IrSbP in P21/c, (010) slab, terminated by P over Sb, from the bulk band edges
functional: r²SCAN
electron affinity: 4.39 eV

cobalt diphosphide in P21/c, (010) slab, terminated by P over Co, from the bulk band edges
functional: HSE
electron affinity: 5.14 eV

orthorhombic perovskite barium hafnium sulfide, (100) slab, terminated by 2 S over Ba, from the bulk band edges
functional: r²SCAN
electron affinity: 4.83 eV

Ba2InGaO5 in Imma, (130) slab, terminated by half a plane of Ga over O, from the bulk band edges
functional: r²SCAN
electron affinity: 2.40 eV

SrMn(SO4)2 in R-3, (10-11) slab, terminated by O over half a plane of Mn and O, from the bulk band edges
functional: HSE
electron affinity: 1.66 eV

Cs3W2Cl9 in P63/mmc, (10-11) slab, terminated by Cl over Cs, from the bulk band edges
functional: HSE
electron affinity: 2.03 eV

Gd4Hf3O12 in P-1, (1-20) slab, terminated by O over O, O and O, from the bulk band edges
functional: r²SCAN
electron affinity: 1.56 eV

LaY7O12 in C2/c, (110) slab, terminated by YO2 over Y2O2, YO2 and O, from the bulk band edges
functional: HSE
electron affinity: 0.18 eV

C8H18Cu3N12O6S2 in P-1, (001) slab, terminated by H over H, H, C and N, from the bulk band edges
functional: r²SCAN+rVV10
electron affinity: 4.20 eV

CdSb2 in Pna21, (100) slab, terminated by CdSb over 2 Sb, from the bulk band edges
functional: r²SCAN+rVV10
electron affinity: 3.70 eV

Ca2PdO4 in Pbam, (110) slab, terminated by Ca over O and O, from the bulk band edges
functional: HSE
electron affinity: 2.09 eV

ordered MgTe0.5Se0.5 in I-42d, (110) slab, terminated by Mg over TeSe, from the bulk band edges
functional: r²SCAN+rVV10
electron affinity: 3.22 eV

AlCrF6 in R-3, (01-12) slab, terminated by F over 2 F, from the bulk band edges
functional: r²SCAN+U
electron affinity: 5.91 eV

TiTaO4 in I41md, (110) slab, terminated by 2 O over TiTa, from the bulk band edges
functional: r²SCAN+U
electron affinity: 4.21 eV

GdPS in Pnma, (001) slab, terminated by S over S and Gd, from the bulk band edges
functional: r²SCAN
electron affinity: 4.96 eV

TlSmSe2 in R-3m, (10-110) surface, ending in Se over TlSm, from the bulk band edges
functional: r²SCAN+rVV10
remark: 4f levels left out
electron affinity: 3.19 eV

pre-perovskite PbTiO3 in I4/m, (100) surface, ending in Pb (out of PbO) over O, O, O (out of PbO) and PbTi, from the bulk band edges
functional: r²SCAN
electron affinity: 2.58 eV

anhydrous magnesium perchlorate in P21/c, (010) slab, terminated by O over Cl and O, from the bulk band edges
functional: HSE
electron affinity: 3.05 eV

cubic BaSnO3 in Pm-3m, (110) surface, ending in half a plane of O over BaSnO, from the bulk band edges
functional: HSE
electron affinity: 5.04 eV
experiment: BaSnO3 (Pm-3m): electron affinity = 3.91 eV

wurtzite aluminum monophosphide in P63mc, (21-30) slab, terminated by AlP over AlP, from the bulk band edges
functional: r²SCAN
electron affinity: 3.54 eV

vanadium(II) sulfide in P63/mmc, (21-30) slab, terminated by S over 2 V, S and S, from the bulk band edges
functional: HSE
electron affinity: 2.74 eV

AgSnF5 in C2/c, (100) slab, terminated by F over F and AgSnF, from the bulk band edges
functional: r²SCAN
electron affinity: 6.00 eV

BaZnMnF6 in P312, (10-11) slab, terminated by F over F and Mn, from the bulk band edges
functional: HSE
electron affinity: 1.85 eV

Nd4PdO7 in P-1, (3-10) slab, terminated by O over Nd3O5 (out of Nd6Pd2O10), Nd and O, from the bulk band edges
functional: r²SCAN
remark: 4f levels left out
electron affinity: 3.15 eV

alpha-MnMoO4 in C2/m, (001) surface, ending in O over Mo, from the bulk band edges
functional: HSE
electron affinity: 4.05 eV

VO3 in C2/m, (001) slab, terminated by half a plane of O over half a plane of O and 2 O, from the bulk band edges
functional: r²SCAN+rVV10
electron affinity: 7.09 eV

hexagonal mercury monoxide, (11-20) slab, terminated by O over 2 Hg, from the bulk band edges
functional: HSE
electron affinity: 5.08 eV

rutile magnesium difluoride in P42/mnm, (100) slab, terminated by F over Mg, from the bulk band edges
functional: HSE
electron affinity: 2.11 eV

SiTe2 in I-42d, (110) surface, ending in SiTe2 over SiTe2, from the bulk band edges
functional: r²SCAN+rVV10
electron affinity: 4.49 eV

ordered ZnTe0.25Se0.75 in P-43m, (110) slab, terminated by Zn2Se2 over Zn2TeSe, from the bulk band edges
functional: HSE
electron affinity: 3.88 eV

lithium indium double tungstate in C2/c, (110) slab, terminated by O over O, from the bulk band edges
functional: r²SCAN
electron affinity: 5.31 eV

ordered Hf0.75Zr0.25O2 in P-1, (102) slab, terminated by 4 O over 2 O, from the bulk band edges
functional: HSE
electron affinity: 1.42 eV